rev-vdW-DF2 predicts that the band of the bend of CH bonded to two C and two Ta (mixed with the bend of CH bonded to two C and Ta; C-C stretch of CH bonded to two C and Ta; the 4th highest in wavenumber of 9 such; 2 modes per cell) at the reacting site after the step RuCp2 → Ru(C5H5)* + C5H5* on bare Ta(110) (1.2 nm² cell) (remark: not checked against measurements; the product may have lower forms) has an infrared intensity (per cell, field normal to the surface) of 0.4 km/mol.
PBEsol predicts that the band of the bend of OH bonded to two Hf (the lower in wavenumber of 2 such; one mode per cell) at the reacting site before the step O-H* + AlEt3 → O-AlEt2* + C2H6 on hydroxylated monoclinic HfO2(-111), with 2.3 terminal OH and 2.3 bridging OH per nm² (1.3 nm² cell) (remark: not checked against measurements; rough, from few k-points) has an infrared intensity (per cell, summed over both in-plane directions) of 150 km/mol.